Calculated properties

crystal & symmetry & system & functional & E$_{C}$ − E$_{F}$ at 300 K [eV] \\
\hline
ordered Ga$_{0.5}$Al$_{0.5}$N & P3m1, no. 156 & density: 18, kelvin: 300, masses: electron 0.25 hole 2.75 & the equilibrium of donors and electrons & 0.08 \\